Relaxed structures from a DFT study of B on Si's site next to Sb on Si's site in SiGe (F-43m); an ordered alloy

They can include metastable forms, forms that only their symmetry keeps from distorting, and reference structures, such as a clean host or a free molecule. Many lattices were held, and may come from another functional. Learned potentials proposed many of the starting structures, and made any amorphous part.

A supercell with the defect (1 B, 108 Ge, 1 Sb and 106 Si atoms), relaxed in r2SCAN:
216
Lattice="-0.0001 0 -16.6403 16.6402 0 0.0001 0 -16.6402 0" pbc="T T T"
Ge 2.771 -13.875 -16.637
Ge 8.337 -8.337 -16.636
Ge 11.099 -5.546 -16.639
Ge 13.875 -2.771 -16.637
Ge 5.649 -5.649 -16.528
Si 1.367 -15.295 -15.303
Si 6.929 -15.253 -15.255
Si 12.486 -15.254 -15.255
Si 4.155 -12.484 -15.255
Si 9.708 -12.482 -15.255
Si 15.254 -12.486 -15.255
Si 1.382 -9.71 -15.253
Si 6.933 -9.713 -15.254
Si 12.482 -9.708 -15.255
Si 9.712 -6.933 -15.254
Si 15.253 -6.93 -15.255
Si 12.484 -4.155 -15.255
Si 1.363 -4.114 -15.275
Si 4.114 -1.363 -15.275
Si 9.709 -1.383 -15.253
Si 15.295 -1.367 -15.303
Si 4.141 -6.961 -15.22
Si 6.961 -4.141 -15.22
Ge 2.765 -16.618 -13.862
Ge 0.003 -13.892 -13.892
Ge 5.545 -13.865 -13.866
Ge 11.096 -13.87 -13.869
Ge 2.772 -11.098 -13.867
Ge 8.323 -11.097 -13.865
Ge 13.87 -11.097 -13.869
Ge -0.001 -8.317 -13.87
Ge 11.097 -8.323 -13.865
Ge 2.765 -5.512 -13.888
Ge 13.865 -5.545 -13.866
Ge 5.512 -2.765 -13.888
Ge 11.098 -2.772 -13.867
Ge 16.618 -2.765 -13.862
Ge 8.317 0.001 -13.87
Ge 13.892 -0.003 -13.892
Ge 5.549 -8.337 -13.849
Ge 8.337 -5.549 -13.849
Si 9.707 -15.255 -12.482
Si 15.254 -15.254 -12.488
Si 4.157 -15.246 -12.476
Si 1.381 -12.494 -12.494
Si 6.933 -12.481 -12.48
Si 12.481 -12.481 -12.481
Si 4.154 -9.717 -12.471
Si 9.707 -9.707 -12.48
Si 15.254 -9.707 -12.482
Si 1.384 -6.918 -12.495
Si 6.933 -6.933 -12.475
Si 12.481 -6.933 -12.48
Si 4.155 -4.155 -12.48
Si 9.717 -4.154 -12.471
Si 15.246 -4.157 -12.476
Si 1.383 -1.383 -12.487
Si 6.918 -1.385 -12.495
Si 12.494 -1.382 -12.494
Ge 2.77 -13.865 -11.092
Ge 8.321 -13.869 -11.093
Ge 13.87 -13.87 -11.096
Ge 0.001 -11.099 -11.099
Ge 5.546 -11.098 -11.089
Ge 11.095 -11.095 -11.093
Ge 2.769 -8.314 -11.099
Ge 8.322 -8.322 -11.091
Ge 13.869 -8.321 -11.093
Ge -0.002 -5.543 -11.095
Ge 5.544 -5.544 -11.093
Ge 11.098 -5.547 -11.089
Ge 2.769 -2.769 -11.095
Ge 8.314 -2.77 -11.099
Ge 13.865 -2.77 -11.092
Ge -0.002 0.002 -11.096
Ge 5.543 0.001 -11.095
Ge 11.099 -0.001 -11.099
Si 1.384 -15.253 -9.707
Si 6.931 -15.254 -9.708
Si 12.481 -15.254 -9.707
Si 4.157 -12.482 -9.707
Si 9.707 -12.481 -9.707
Si 15.254 -12.481 -9.707
Si 1.384 -9.706 -9.708
Si 6.933 -9.708 -9.707
Si 12.481 -9.707 -9.707
Si 4.156 -6.932 -9.708
Si 9.708 -6.934 -9.707
Si 15.254 -6.932 -9.708
Si 1.383 -4.156 -9.708
Si 6.932 -4.156 -9.708
Si 12.482 -4.157 -9.707
Si 4.156 -1.384 -9.708
Si 9.706 -1.384 -9.708
Si 15.253 -1.384 -9.707
Ge -0.001 -13.869 -8.317
Ge 5.544 -13.867 -8.321
Ge 11.094 -13.868 -8.32
Ge 2.768 -11.104 -8.319
Ge 8.321 -11.095 -8.319
Ge 13.868 -11.094 -8.32
Ge 0 -8.315 -8.316
Ge 5.545 -8.322 -8.323
Ge 11.095 -8.321 -8.319
Ge 2.77 -5.545 -8.321
Ge 8.322 -5.545 -8.323
Ge 13.867 -5.544 -8.321
Ge 0 -2.77 -8.318
Ge 5.545 -2.77 -8.321
Ge 11.103 -2.768 -8.319
Ge 2.77 0 -8.318
Ge 8.315 0 -8.315
Ge 13.869 0.001 -8.317
Si 9.706 -15.254 -6.933
Si 15.255 -15.255 -6.93
Si 4.153 -15.246 -6.936
Si 1.386 -12.495 -6.92
Si 6.933 -12.481 -6.935
Si 12.48 -12.481 -6.933
Si 4.159 -9.718 -6.943
Si 9.708 -9.708 -6.934
Si 15.254 -9.706 -6.933
Si 1.382 -6.917 -6.923
Si 6.935 -6.935 -6.938
Si 12.481 -6.933 -6.934
Si 4.154 -4.154 -6.938
Si 9.718 -4.159 -6.943
Si 15.246 -4.153 -6.936
Si 1.382 -1.382 -6.927
Si 6.917 -1.381 -6.923
Si 12.495 -1.386 -6.92
Ge 2.767 -8.337 -5.564
Ge 5.545 -5.545 -5.558
Ge 8.337 -2.767 -5.564
Ge 5.52 -16.629 -5.534
Ge 11.098 -16.638 -5.546
Ge 16.638 -16.638 -5.534
Ge 2.765 -13.894 -5.52
Ge 8.318 -13.869 -5.545
Ge 13.868 -13.868 -5.547
Ge 5.544 -11.099 -5.546
Ge 11.094 -11.094 -5.545
Ge 16.638 -11.098 -5.546
Ge 8.321 -8.321 -5.546
Ge 13.869 -8.318 -5.545
Ge 11.098 -5.544 -5.546
Ge 16.629 -5.521 -5.534
Ge 2.774 -2.774 -5.543
Ge 13.894 -2.765 -5.52
Si 6.925 -15.251 -4.159
Si 12.484 -15.255 -4.159
Si 4.156 -12.488 -4.16
Si 9.707 -12.482 -4.16
Si 15.255 -12.484 -4.159
Si 1.384 -9.711 -4.16
Si 6.934 -9.712 -4.163
Si 12.482 -9.707 -4.16
Si 4.17 -6.963 -4.193
Si 9.712 -6.934 -4.163
Si 15.25 -6.925 -4.159
Si 6.963 -4.17 -4.193
Si 12.487 -4.156 -4.16
Si 9.711 -1.384 -4.16
Si 1.396 -15.299 -4.114
Si 1.335 -4.086 -4.139
Si 15.299 -1.396 -4.114
Si 4.086 -1.335 -4.139
Ge 2.656 -5.646 -2.895
Ge 5.646 -2.657 -2.895
Ge 8.334 -16.623 -2.776
Ge 13.877 -16.637 -2.775
Ge 5.518 -13.893 -2.768
Ge 11.1 -13.866 -2.774
Ge 16.637 -13.877 -2.775
Ge 2.769 -11.101 -2.773
Ge 8.316 -11.102 -2.771
Ge 13.866 -11.1 -2.774
Ge 5.543 -8.33 -2.773
Ge 11.102 -8.316 -2.771
Ge 16.623 -8.334 -2.776
Ge 8.33 -5.543 -2.773
Ge 13.892 -5.518 -2.768
Ge 11.101 -2.769 -2.773
Ge 0.133 -2.619 -2.621
Ge 2.619 -0.133 -2.621
Si 4.105 -15.293 -1.402
Si 15.29 -15.29 -1.377
Si 9.717 -15.245 -1.385
Si 1.384 -12.491 -1.387
Si 6.918 -12.496 -1.389
Si 12.496 -12.496 -1.385
Si 4.157 -9.716 -1.387
Si 9.72 -9.72 -1.389
Si 15.245 -9.717 -1.385
Si 1.351 -6.955 -1.373
Si 6.961 -6.961 -1.402
Si 12.496 -6.918 -1.389
Si 9.716 -4.157 -1.387
Sb 4.116 -4.116 -1.363
Si 15.293 -4.105 -1.402
Si 6.955 -1.351 -1.373
Si 12.491 -1.384 -1.387
B 1.349 -1.349 -1.398
Ge 0.121 -0.121 -0.142
Ge 5.529 -16.627 -0.002
Ge 8.318 -13.868 0
Ge 13.891 -13.891 -0.004
Ge 0 -11.099 -0.002
Ge 5.545 -11.1 0.002
Ge 11.106 -11.106 0
Ge 2.772 -8.327 -0.003
Ge 13.868 -8.318 0
Ge 16.627 -5.529 -0.002
Ge 8.327 -2.772 -0.003
Ge 2.499 -2.499 -0.036
Ge 11.099 -0.001 -0.001

A supercell with the defect (1 B, 256 Ge, 1 Sb and 254 Si atoms), relaxed in r2SCAN:
512
Lattice="-0.0002 0 -22.1871 22.187 0 0.0002 0 -22.187 0" pbc="T T T"
Ge 2.771 -19.42 -22.184
Ge 8.331 -8.331 -22.184
Ge 19.42 -2.771 -22.184
Ge 5.647 -5.647 -22.076
Si 1.365 -20.838 -20.846
Si 6.93 -20.8 -20.801
Si 12.48 -20.8 -20.8
Si 18.03 -20.8 -20.801
Si 4.156 -18.03 -20.802
Si 9.706 -18.027 -20.801
Si 15.254 -18.027 -20.8
Si 20.8 -18.03 -20.801
Si 1.386 -15.255 -20.801
Si 6.933 -15.255 -20.801
Si 12.48 -15.253 -20.8
Si 18.027 -15.254 -20.8
Si 4.159 -12.481 -20.8
Si 9.706 -12.481 -20.801
Si 15.253 -12.48 -20.8
Si 20.8 -12.481 -20.8
Si 1.384 -9.708 -20.799
Si 6.932 -9.709 -20.801
Si 12.48 -9.707 -20.801
Si 18.027 -9.706 -20.801
Si 4.139 -6.958 -20.768
Si 9.709 -6.932 -20.8
Si 15.255 -6.933 -20.801
Si 20.8 -6.931 -20.801
Si 12.481 -4.159 -20.8
Si 18.029 -4.157 -20.802
Si 1.363 -4.115 -20.822
Si 6.958 -4.14 -20.768
Si 4.115 -1.363 -20.822
Si 9.708 -1.384 -20.799
Si 15.255 -1.386 -20.801
Si 20.838 -1.365 -20.846
Ge 2.764 -22.165 -19.41
Ge 0.003 -19.432 -19.433
Ge 5.545 -19.412 -19.413
Ge 11.093 -19.414 -19.414
Ge 16.642 -19.416 -19.415
Ge 2.773 -16.642 -19.414
Ge 8.321 -16.641 -19.413
Ge 13.867 -16.64 -19.414
Ge 19.415 -16.642 -19.415
Ge 0 -13.868 -19.414
Ge 5.547 -13.868 -19.413
Ge 11.094 -13.867 -19.413
Ge 16.64 -13.867 -19.414
Ge 2.773 -11.095 -19.414
Ge 8.321 -11.094 -19.413
Ge 13.867 -11.094 -19.413
Ge 19.414 -11.094 -19.414
Ge -0.001 -8.317 -19.416
Ge 5.548 -8.331 -19.401
Ge 11.094 -8.321 -19.413
Ge 16.641 -8.321 -19.413
Ge 2.763 -5.513 -19.433
Ge 8.331 -5.548 -19.401
Ge 13.868 -5.547 -19.413
Ge 19.412 -5.546 -19.413
Ge 5.513 -2.763 -19.433
Ge 11.094 -2.773 -19.414
Ge 16.642 -2.773 -19.414
Ge 22.165 -2.764 -19.409
Ge 8.317 0.001 -19.416
Ge 13.867 0 -19.414
Ge 19.432 -0.003 -19.433
Si 4.158 -20.794 -18.023
Si 9.706 -20.801 -18.027
Si 15.254 -20.8 -18.027
Si 20.8 -20.8 -18.032
Si 1.384 -18.036 -18.036
Si 6.933 -18.027 -18.027
Si 12.48 -18.027 -18.027
Si 18.027 -18.027 -18.027
Si 4.159 -15.255 -18.027
Si 9.707 -15.254 -18.027
Si 15.253 -15.254 -18.027
Si 20.8 -15.254 -18.027
Si 1.386 -12.481 -18.027
Si 6.933 -12.48 -18.027
Si 12.48 -12.48 -18.027
Si 18.027 -12.48 -18.027
Si 4.157 -9.712 -18.021
Si 9.707 -9.707 -18.027
Si 15.253 -9.707 -18.027
Si 20.801 -9.706 -18.027
Si 1.386 -6.921 -18.039
Si 6.933 -6.933 -18.024
Si 12.48 -6.933 -18.027
Si 18.027 -6.933 -18.027
Si 4.157 -4.157 -18.027
Si 9.712 -4.158 -18.021
Si 15.255 -4.16 -18.027
Si 20.794 -4.158 -18.023
Si 1.384 -1.384 -18.031
Si 6.921 -1.386 -18.039
Si 12.48 -1.386 -18.027
Si 18.036 -1.385 -18.036
Ge 2.771 -19.411 -16.638
Ge 8.32 -19.415 -16.64
Ge 13.867 -19.414 -16.64
Ge 19.415 -19.415 -16.642
Ge 0.001 -16.644 -16.644
Ge 5.546 -16.642 -16.639
Ge 11.094 -16.64 -16.64
Ge 16.641 -16.641 -16.64
Ge 2.774 -13.867 -16.64
Ge 8.32 -13.867 -16.64
Ge 13.867 -13.867 -16.64
Ge 19.414 -13.867 -16.64
Ge 0 -11.094 -16.641
Ge 5.547 -11.096 -16.638
Ge 11.094 -11.094 -16.64
Ge 16.64 -11.094 -16.64
Ge 2.772 -8.315 -16.645
Ge 8.321 -8.321 -16.639
Ge 13.867 -8.32 -16.64
Ge 19.414 -8.32 -16.64
Ge -0.001 -5.544 -16.642
Ge 5.545 -5.545 -16.641
Ge 11.096 -5.547 -16.638
Ge 16.642 -5.547 -16.639
Ge 2.77 -2.77 -16.641
Ge 8.315 -2.772 -16.645
Ge 13.867 -2.774 -16.64
Ge 19.411 -2.771 -16.638
Ge -0.001 0.001 -16.642
Ge 5.544 0.001 -16.642
Ge 11.094 0 -16.641
Ge 16.644 -0.001 -16.644
Si 1.385 -20.8 -15.254
Si 6.933 -20.801 -15.254
Si 12.48 -20.8 -15.254
Si 18.027 -20.8 -15.254
Si 4.158 -18.027 -15.253
Si 9.707 -18.027 -15.254
Si 15.253 -18.027 -15.254
Si 20.8 -18.027 -15.254
Si 1.386 -15.255 -15.255
Si 6.933 -15.254 -15.254
Si 12.48 -15.253 -15.254
Si 18.027 -15.253 -15.254
Si 4.16 -12.481 -15.253
Si 9.706 -12.48 -15.254
Si 15.253 -12.48 -15.254
Si 20.8 -12.48 -15.254
Si 1.385 -9.705 -15.255
Si 6.933 -9.707 -15.253
Si 12.48 -9.707 -15.254
Si 18.027 -9.707 -15.254
Si 4.159 -6.933 -15.254
Si 9.707 -6.933 -15.253
Si 15.254 -6.933 -15.254
Si 20.801 -6.933 -15.254
Si 1.386 -4.159 -15.254
Si 6.933 -4.159 -15.254
Si 12.481 -4.16 -15.253
Si 18.027 -4.158 -15.253
Si 4.159 -1.386 -15.254
Si 9.705 -1.385 -15.255
Si 15.255 -1.386 -15.255
Si 20.8 -1.385 -15.254
Ge 0 -19.414 -13.867
Ge 5.546 -19.414 -13.867
Ge 11.094 -19.414 -13.867
Ge 16.64 -19.414 -13.867
Ge 2.774 -16.64 -13.866
Ge 8.32 -16.64 -13.867
Ge 13.867 -16.64 -13.867
Ge 19.414 -16.64 -13.867
Ge 0 -13.868 -13.867
Ge 5.547 -13.867 -13.866
Ge 11.094 -13.867 -13.867
Ge 16.64 -13.867 -13.867
Ge 2.774 -11.093 -13.868
Ge 8.32 -11.094 -13.867
Ge 13.867 -11.094 -13.867
Ge 19.414 -11.094 -13.867
Ge 0 -8.32 -13.867
Ge 5.546 -8.32 -13.867
Ge 11.094 -8.32 -13.867
Ge 16.64 -8.32 -13.867
Ge 2.772 -5.546 -13.867
Ge 8.32 -5.546 -13.867
Ge 13.867 -5.547 -13.866
Ge 19.414 -5.546 -13.867
Ge -0.001 -2.773 -13.867
Ge 5.546 -2.773 -13.867
Ge 11.093 -2.774 -13.868
Ge 16.64 -2.774 -13.866
Ge 2.773 0.001 -13.867
Ge 8.32 0 -13.867
Ge 13.867 0 -13.867
Ge 19.413 0 -13.866
Si 4.16 -20.8 -12.48
Si 9.707 -20.8 -12.48
Si 15.253 -20.8 -12.48
Si 20.8 -20.8 -12.48
Si 1.386 -18.027 -12.48
Si 6.933 -18.027 -12.48
Si 12.48 -18.027 -12.48
Si 18.027 -18.027 -12.48
Si 4.16 -15.253 -12.48
Si 9.707 -15.253 -12.48
Si 15.253 -15.253 -12.48
Si 20.8 -15.254 -12.48
Si 1.386 -12.48 -12.48
Si 6.933 -12.48 -12.48
Si 12.48 -12.48 -12.48
Si 18.027 -12.48 -12.48
Si 4.16 -9.706 -12.48
Si 9.707 -9.707 -12.48
Si 15.253 -9.707 -12.48
Si 20.8 -9.707 -12.48
Si 1.386 -6.933 -12.48
Si 6.933 -6.933 -12.48
Si 12.48 -6.933 -12.48
Si 18.027 -6.933 -12.48
Si 4.16 -4.16 -12.481
Si 9.706 -4.16 -12.48
Si 15.253 -4.16 -12.48
Si 20.8 -4.16 -12.48
Si 1.386 -1.386 -12.48
Si 6.933 -1.387 -12.48
Si 12.48 -1.387 -12.48
Si 18.027 -1.387 -12.48
Ge 2.773 -19.414 -11.093
Ge 8.32 -19.414 -11.093
Ge 13.867 -19.414 -11.093
Ge 19.414 -19.414 -11.093
Ge 0 -16.64 -11.093
Ge 5.546 -16.64 -11.093
Ge 11.094 -16.64 -11.093
Ge 16.64 -16.64 -11.093
Ge 2.774 -13.868 -11.093
Ge 8.32 -13.867 -11.093
Ge 13.867 -13.867 -11.093
Ge 19.414 -13.867 -11.093
Ge -0.001 -11.093 -11.093
Ge 5.547 -11.094 -11.094
Ge 11.094 -11.094 -11.093
Ge 16.64 -11.094 -11.093
Ge 2.773 -8.32 -11.094
Ge 8.32 -8.32 -11.094
Ge 13.867 -8.32 -11.093
Ge 19.414 -8.32 -11.093
Ge 0 -5.547 -11.093
Ge 5.547 -5.547 -11.093
Ge 11.094 -5.547 -11.093
Ge 16.64 -5.546 -11.093
Ge 2.774 -2.774 -11.093
Ge 8.32 -2.773 -11.094
Ge 13.868 -2.774 -11.093
Ge 19.414 -2.773 -11.093
Ge 0 0 -11.093
Ge 5.547 0 -11.093
Ge 11.093 0.001 -11.093
Ge 16.64 0 -11.093
Si 1.386 -20.8 -9.707
Si 6.932 -20.8 -9.707
Si 12.48 -20.8 -9.707
Si 18.027 -20.801 -9.706
Si 4.16 -18.026 -9.707
Si 9.707 -18.027 -9.707
Si 15.254 -18.027 -9.707
Si 20.801 -18.027 -9.706
Si 1.386 -15.255 -9.706
Si 6.933 -15.254 -9.707
Si 12.48 -15.253 -9.707
Si 18.027 -15.254 -9.707
Si 4.16 -12.481 -9.708
Si 9.707 -12.48 -9.707
Si 15.253 -12.48 -9.707
Si 20.8 -12.48 -9.707
Si 1.386 -9.705 -9.706
Si 6.934 -9.707 -9.707
Si 12.48 -9.707 -9.707
Si 18.027 -9.707 -9.707
Si 4.159 -6.933 -9.707
Si 9.707 -6.934 -9.707
Si 15.254 -6.934 -9.707
Si 20.8 -6.933 -9.707
Si 1.385 -4.158 -9.707
Si 6.933 -4.159 -9.707
Si 12.481 -4.16 -9.708
Si 18.026 -4.16 -9.707
Si 4.158 -1.385 -9.707
Si 9.705 -1.387 -9.706
Si 15.255 -1.386 -9.706
Si 20.8 -1.386 -9.706
Ge -0.001 -19.415 -8.318
Ge 5.545 -19.413 -8.321
Ge 11.093 -19.414 -8.32
Ge 16.64 -19.414 -8.32
Ge 2.772 -16.645 -8.317
Ge 8.32 -16.641 -8.319
Ge 13.867 -16.64 -8.32
Ge 19.414 -16.64 -8.32
Ge 0 -13.867 -8.32
Ge 5.546 -13.867 -8.32
Ge 11.094 -13.867 -8.32
Ge 16.64 -13.867 -8.32
Ge 2.772 -11.097 -8.323
Ge 8.32 -11.094 -8.32
Ge 13.867 -11.094 -8.32
Ge 19.414 -11.093 -8.32
Ge 0 -8.317 -8.317
Ge 5.545 -8.321 -8.322
Ge 11.094 -8.32 -8.32
Ge 16.641 -8.32 -8.319
Ge 2.772 -5.546 -8.321
Ge 8.321 -5.546 -8.322
Ge 13.867 -5.546 -8.32
Ge 19.413 -5.546 -8.321
Ge 0.001 -2.772 -8.318
Ge 5.546 -2.772 -8.321
Ge 11.097 -2.772 -8.323
Ge 16.644 -2.772 -8.316
Ge 2.771 -0.001 -8.318
Ge 8.317 0 -8.317
Ge 13.867 0 -8.32
Ge 19.415 0.001 -8.318
Si 4.157 -20.795 -6.935
Si 9.706 -20.8 -6.933
Si 15.254 -20.801 -6.933
Si 20.802 -20.802 -6.93
Si 1.387 -18.037 -6.924
Si 6.933 -18.027 -6.934
Si 12.48 -18.027 -6.933
Si 18.027 -18.027 -6.933
Si 4.16 -15.255 -6.934
Si 9.707 -15.253 -6.934
Si 15.254 -15.254 -6.933
Si 20.801 -15.254 -6.933
Si 1.387 -12.48 -6.934
Si 6.934 -12.481 -6.934
Si 12.48 -12.48 -6.934
Si 18.027 -12.48 -6.933
Si 4.16 -9.712 -6.94
Si 9.707 -9.707 -6.934
Si 15.253 -9.707 -6.934
Si 20.8 -9.706 -6.933
Si 1.385 -6.922 -6.927
Si 6.935 -6.935 -6.937
Si 12.481 -6.934 -6.934
Si 18.027 -6.933 -6.934
Si 4.156 -4.156 -6.936
Si 9.712 -4.16 -6.939
Si 15.255 -4.16 -6.933
Si 20.795 -4.157 -6.935
Si 1.383 -1.383 -6.928
Si 6.922 -1.385 -6.927
Si 12.48 -1.387 -6.934
Si 18.037 -1.387 -6.924
Ge 2.769 -8.332 -5.56
Ge 5.545 -5.545 -5.557
Ge 8.332 -2.769 -5.56
Ge 5.527 -22.18 -5.538
Ge 2.767 -19.434 -5.526
Ge 8.319 -19.415 -5.546
Ge 13.867 -19.414 -5.547
Ge 19.414 -19.414 -5.547
Ge -0.001 -16.643 -5.546
Ge 5.545 -16.643 -5.545
Ge 11.093 -16.64 -5.546
Ge 16.64 -16.64 -5.547
Ge 2.773 -13.868 -5.547
Ge 8.32 -13.868 -5.546
Ge 13.867 -13.867 -5.547
Ge 19.414 -13.867 -5.547
Ge -0.001 -11.095 -5.548
Ge 5.546 -11.095 -5.547
Ge 11.094 -11.094 -5.546
Ge 16.64 -11.093 -5.546
Ge 8.32 -8.32 -5.547
Ge 13.868 -8.32 -5.546
Ge 19.415 -8.319 -5.546
Ge 11.095 -5.546 -5.547
Ge 16.643 -5.545 -5.545
Ge 22.18 -5.528 -5.538
Ge 2.774 -2.774 -5.543
Ge 13.868 -2.773 -5.547
Ge 19.434 -2.767 -5.526
Ge -0.002 0.002 -5.535
Ge 11.095 0.001 -5.547
Ge 16.643 0.001 -5.546
Si 6.928 -20.798 -4.16
Si 12.48 -20.8 -4.16
Si 18.03 -20.802 -4.159
Si 4.158 -18.031 -4.16
Si 9.706 -18.027 -4.16
Si 15.254 -18.027 -4.159
Si 20.802 -18.03 -4.159
Si 1.387 -15.255 -4.16
Si 6.933 -15.255 -4.161
Si 12.48 -15.254 -4.16
Si 18.027 -15.254 -4.159
Si 4.16 -12.481 -4.16
Si 9.707 -12.48 -4.161
Si 15.254 -12.48 -4.16
Si 20.8 -12.48 -4.16
Si 1.386 -9.708 -4.159
Si 6.935 -9.709 -4.162
Si 12.48 -9.707 -4.161
Si 18.027 -9.706 -4.16
Si 4.172 -6.96 -4.19
Si 9.709 -6.935 -4.162
Si 15.255 -6.933 -4.16
Si 20.798 -6.928 -4.16
Si 6.96 -4.172 -4.19
Si 12.481 -4.16 -4.16
Si 18.031 -4.158 -4.16
Si 9.708 -1.386 -4.159
Si 15.255 -1.387 -4.16
Si 1.398 -20.842 -4.118
Si 1.333 -4.089 -4.141
Si 20.841 -1.398 -4.118
Si 4.088 -1.334 -4.141
Ge 2.656 -5.646 -2.895
Ge 5.645 -2.656 -2.895
Ge 8.33 -22.174 -2.776
Ge -0.002 -19.422 -2.775
Ge 5.525 -19.433 -2.769
Ge 11.096 -19.411 -2.774
Ge 16.643 -19.415 -2.774
Ge 2.771 -16.644 -2.772
Ge 8.316 -16.645 -2.772
Ge 13.867 -16.64 -2.773
Ge 19.415 -16.643 -2.774
Ge 0 -13.868 -2.774
Ge 5.547 -13.868 -2.773
Ge 11.093 -13.868 -2.773
Ge 16.64 -13.867 -2.773
Ge 2.772 -11.096 -2.775
Ge 8.32 -11.095 -2.773
Ge 13.868 -11.093 -2.773
Ge 19.411 -11.096 -2.774
Ge 5.544 -8.328 -2.773
Ge 11.095 -8.32 -2.773
Ge 16.645 -8.316 -2.772
Ge 22.174 -8.33 -2.776
Ge 8.328 -5.544 -2.773
Ge 13.868 -5.547 -2.773
Ge 19.433 -5.525 -2.769
Ge 11.096 -2.772 -2.775
Ge 16.644 -2.771 -2.772
Ge 13.868 0 -2.774
Ge 19.422 0.002 -2.774
Ge 0.13 -2.62 -2.623
Ge 2.62 -0.13 -2.623
Si 4.109 -20.836 -1.405
Si 9.712 -20.795 -1.386
Si 15.255 -20.8 -1.387
Si 20.833 -20.833 -1.376
Si 1.385 -18.034 -1.387
Si 6.923 -18.037 -1.388
Si 12.481 -18.026 -1.387
Si 18.036 -18.036 -1.385
Si 4.159 -15.255 -1.387
Si 9.705 -15.255 -1.387
Si 15.255 -15.255 -1.386
Si 20.8 -15.255 -1.387
Si 1.386 -12.481 -1.386
Si 6.933 -12.481 -1.387
Si 12.481 -12.481 -1.387
Si 18.026 -12.481 -1.387
Si 4.158 -9.712 -1.386
Si 9.712 -9.712 -1.389
Si 15.255 -9.705 -1.387
Si 20.795 -9.712 -1.386
Si 1.353 -6.952 -1.371
Si 6.958 -6.958 -1.403
Si 12.481 -6.933 -1.387
Si 18.037 -6.923 -1.388
Si 9.712 -4.158 -1.386
Si 15.255 -4.159 -1.387
Sb 4.115 -4.115 -1.363
Si 20.836 -4.109 -1.405
Si 6.952 -1.354 -1.371
Si 12.481 -1.386 -1.386
Si 18.034 -1.385 -1.387
B 1.349 -1.349 -1.397
Ge 0.119 -0.119 -0.142
Ge 5.529 -22.172 -0.002
Ge 8.318 -19.414 0
Ge 13.867 -19.414 0
Ge 19.431 -19.431 -0.003
Ge 0.001 -16.644 -0.002
Ge 5.545 -16.644 0.002
Ge 11.094 -16.64 0
Ge 16.644 -16.644 -0.001
Ge 2.774 -13.868 0
Ge 8.32 -13.867 0.001
Ge 13.868 -13.868 0
Ge 19.414 -13.867 0
Ge -0.001 -11.095 -0.001
Ge 5.547 -11.096 0.001
Ge 11.096 -11.096 0.002
Ge 16.641 -11.094 0
Ge 2.772 -8.325 -0.003
Ge 13.867 -8.32 0.001
Ge 19.414 -8.318 0
Ge 11.096 -5.547 0.001
Ge 16.644 -5.545 0.002
Ge 22.172 -5.529 -0.002
Ge 8.325 -2.772 -0.003
Ge 13.868 -2.774 0
Ge 2.499 -2.499 -0.034
Ge 11.095 0.001 -0.001
Ge 16.644 -0.001 -0.001
